{"formula": "Zn2SnO4 (P4122) doped with Ta on 6.25% of the Sn sites (7.7×10²⁰ cm⁻³)", "case": "without spin-orbit coupling, periodic arrangement of neutral dopant atoms, undoped bulk r2SCAN cell dimensions", "xc": "TASK on r2SCAN geometries", "remark": "not checked against measurements", "rms electron–impurity matrix element times supercell volume at momentum transfer 0.63 Å⁻¹, 1.11 eV from the band edge [eV Å³]": 36}
{"formula": "α-Ga2O3 (R-3c) with Mo/(Mo+Ga) = 3.12% (1.3×10²¹ cm⁻³)", "case": "without spin-orbit coupling, periodic arrangement of neutral dopant atoms, undoped bulk r2SCAN cell dimensions", "xc": "HSE06 on r2SCAN geometries", "remark": "not checked against measurements", "rms electron–impurity matrix element times supercell volume at momentum transfer 0.70 Å⁻¹, 1.31 eV from the band edge [eV Å³]": 44}
{"formula": "heavily doped InP (F-43m) with 3.12% substitution of In by Al ([Al] = 6.1×10²⁰ cm⁻³)", "case": "neutral dopant repeated periodically, cell clamped at the dopant-free r2SCAN+rVV10 lattice, SO coupling ignored", "xc": "HSE06 on r2SCAN geometries", "remark": "not checked against measurements", "rms electron–impurity matrix element times supercell volume at momentum transfer 0.93 Å⁻¹, 0.90 eV from the band edge [eV Å³]": 32}
{"formula": "heavily Lu-doped ZnO (P6₃mc) at a doping level of 5.9×10²⁰ cm⁻³ (1.39% of Zn replaced)", "case": "without spin-orbit coupling, periodic arrangement of neutral dopant atoms, undoped bulk r2SCAN cell dimensions", "xc": "TASK on r2SCAN geometries", "remark": "not checked against measurements", "rms electron–impurity matrix element times supercell volume at momentum transfer 0.40 Å⁻¹, 0.54 eV from the band edge [eV Å³]": 45}
{"formula": "heavily doped InP (F-43m) with 3.12% substitution of P by Sb ([Sb] = 6.1×10²⁰ cm⁻³)", "case": "neutral dopant repeated periodically, cell clamped at the dopant-free r2SCAN+rVV10 lattice, SO coupling ignored", "xc": "HSE06 on r2SCAN geometries", "remark": "not checked against measurements", "rms electron–impurity matrix element times supercell volume at momentum transfer 0.93 Å⁻¹, 0.90 eV from the band edge [eV Å³]": 61}
{"formula": "P-4m2 phase of GaAlAs2 in which tellurium substitutes for 6.25% of the arsenic atoms (1.4×10²¹ dopants per cm³)", "case": "ordered alloy, periodically repeated neutral dopants, lattice constants fixed at the undoped r2SCAN values, no SOC", "xc": "r²SCAN", "remark": "not checked against measurements", "rms electron–impurity matrix element times supercell volume at momentum transfer 1.11 Å⁻¹, 0.00 eV from the band edge [eV Å³]": 15}
{"formula": "In2O3 (Ia-3) doped with bismuth to 4.8×10²⁰ cm⁻³ (1.56% of the indium sites)", "case": "neutral dopants periodically arranged on sites of symmetry -3 with 6-fold oxygen coordination, undoped lattice constants from r2SCAN, SOC omitted", "xc": "TASK on r2SCAN geometries", "remark": "not checked against measurements; another form is close in energy, and other methods may prefer it", "rms electron–impurity matrix element times supercell volume at momentum transfer 0.54 Å⁻¹, 0.99 eV from the band edge [eV Å³]": 160}
{"formula": "R3m phase of InGaZnO4 with tantalum impurities occupying 4% of the indium lattice sites (4.9×10²⁰ per cm³)", "case": "Ga/Zn layer-ordered crystal, periodic neutral dopants, pristine r2SCAN cell, no SOC", "xc": "LAK on r2SCAN geometries", "remark": "not checked against measurements", "rms electron–impurity matrix element times supercell volume at momentum transfer 0.50 Å⁻¹, 0.80 eV from the band edge [eV Å³]": 30}
{"formula": "N-doped InAs (F-43m, 6.25% of As sites substituted, 1.1×10²¹ cm⁻³)", "case": "neutral dopant repeated periodically, cell clamped at the dopant-free r2SCAN+rVV10 lattice, SO coupling ignored", "xc": "LAK on r2SCAN geometries", "remark": "not checked against measurements", "rms electron–impurity matrix element times supercell volume at momentum transfer 1.03 Å⁻¹, 1.19 eV from the band edge [eV Å³]": 130}
{"formula": "substitutionally Te-doped InAlP2 (P-4m2, 1.56% of P sites, 3.4×10²⁰ cm⁻³)", "case": "ordered alloy, periodically repeated neutral dopants, lattice constants fixed at the undoped r2SCAN values, no SOC", "xc": "r²SCAN", "remark": "not checked against measurements", "rms electron–impurity matrix element times supercell volume at momentum transfer 1.11 Å⁻¹, 0.14 eV from the band edge [eV Å³]": 98}
{"formula": "Ge-doped GaSb (F-43m, 6.25% of Ga sites substituted, 1.1×10²¹ cm⁻³)", "case": "neutral dopant repeated periodically, cell clamped at the dopant-free r2SCAN+rVV10 lattice, SO coupling ignored", "xc": "HSE06 on r2SCAN geometries", "remark": "not checked against measurements", "rms electron–impurity matrix element times supercell volume at momentum transfer 1.03 Å⁻¹, 0.17 eV from the band edge [eV Å³]": 110}
{"formula": "InAs (F-43m) with Ga on 3.12% of the In sites (5.6×10²⁰ cm⁻³)", "case": "periodic array of neutral dopants, at the undoped r2SCAN+rVV10 lattice, no spin-orbit coupling", "xc": "r²SCAN", "remark": "not checked against measurements", "rms electron–impurity matrix element times supercell volume at momentum transfer 0.90 Å⁻¹, 1.27 eV from the band edge [eV Å³]": 67}